r²SCAN on r²SCAN+rVV10 geometries predicts that a surface Hf atom (bonded to 6 O, and to Cl of the adsorbate; 1.1 Å below the adsorbate-free surface's top heavy atom) beside intact adsorbed HfCl4 on bare monoclinic HfO2(001) (coverage 0.95 per nm²) (remark: the surface is metastable, as it has a lower form; partly dissociated, with a bond stretched by over 18%; a bond of the surface opens) has a ground-state q_Bader(Hf) of 2.63 e and a Bader charge of Hf with the core hole (hole charge included) of 2.77 e.